DFT results

Task: estimate the DFT-PBEsol result for the (110) surface of Pt4NiAg (space group P4/mmm) (7.8 Å film).
Answer: surface energy per unit area 2.14 J m-2

Task: estimate the DFT-HSE06 result for a Bi-for-Ir substitution in Sc2Ir2O7 (space group No. 227) (on 1 of 8 sublattice sites).
Answer: electronic density of states near the Fermi level (within about 0.4 eV) 0.109 states/eV per atom